Q: What does vdW-DF-cx give for tetragonal W$_{3}$Mo$_{5}$ in P4/mmm?
A: The density of states within about 0.2 eV of the Fermi energy is 0.505 states/eV per atom.

Q: What does r2SCAN+SOC give for monoclinic In$_{3}$GaAs$_{4}$ in P2/m (at 1.5 GPa)?
A: The density of states within about 0.2 eV of the Fermi energy is 0.353 states/eV per atom.

Task: estimate the r²SCAN result for Ta2NbC2Si in I4mm.
Answer: density of states within about 0.2 eV of the Fermi energy 0.221 states/eV per atom

Task: estimate the r2SCAN+D3(BJ) result for rhombohedral Cr$_{2}$CP$_{2}$ in R$\bar{3}$m.
Answer: density of states within about 0.2 eV of the Fermi energy 0.819 states/eV per atom

Task: estimate the HSE12 result for SrMgSn2Al in I-4m2.
Answer: density of states within about 0.2 eV of the Fermi energy 0.279 states/eV per atom

Q: What does HSE12 give for trigonal Mo$_{4}$Ru$_{2}$Nb$_{3}$ in P$\bar{3}$m1 (remark: doubtful)?
A: The density of states within about 0.2 eV of the Fermi energy is 0.665 states/eV per atom.

Task: estimate the r²SCAN result for La2Rh4NiPdB2 in I4/mmm (-3% uniaxial strain along [001]).
Answer: density of states within about 0.2 eV of the Fermi energy 0.136 states/eV per atom, E$_{strain}$ 9.835 meV per atom and uniaxial stress (+ tensile, − compressive) -7.005 GPa

Task: estimate the PBEsol+SOC result for LuTa2Ru3 in P4/mmm.
Answer: density of states within about 0.2 eV of the Fermi energy 0.795 states/eV per atom

Task: estimate the SCAN result for Mg2YSi2 in P4/mmm (+1.6% biaxial strain in the (001) plane).
Answer: density of states within about 0.2 eV of the Fermi energy 0.309 states/eV per atom

Task: estimate the rev-vdW-DF2 result for orthorhombic PtScMg in Cmcm (biaxial ε$_{∥}$ = -1.5%, (001) plane).
Answer: density of states within about 0.2 eV of the Fermi energy 0.620 states/eV per atom, E$_{strain}$ 4.700 meV per atom and average in-plane stress (σ$_{xx}$ + σ$_{yy}$)/2 (tensile > 0) -2.659 GPa

Q: What does SG4 give for orthorhombic Pb$_{5}$Ge$_{2}$Si$_{3}$ in Imm2 (fixed Sn$_{5}$Ge$_{2}$Si$_{3}$ cell)?
A: The density of states within about 0.2 eV of the Fermi energy is 0.192 states/eV per atom.

Task: estimate the SCAN+rVV10 result for tetragonal MoNbSi$_{4}$ in P4/mmm.
Answer: density of states within about 0.2 eV of the Fermi energy 0.230 states/eV per atom